Simulation summary

Crystal & Space group & Functional & Worst-axis resistivity scaling figure of merit ρ$_{0}$ × λ [×10⁻¹⁶ Ω m²] \\
\hline
ZrNiAl-type LaPdSn & - & DFT-r2SCAN & 75.5 \\
orthorhombic Y$_{2}$AuGe$_{3}$ & Fmmm & DFT-r2SCAN & 35.9 \\
rhombohedral La$_{6}$NiRuIn$_{2}$ & R-3 & DFT-r2SCAN & 23.2 \\
BiInS2 & P2 & r²SCAN+rVV10 & 909 \\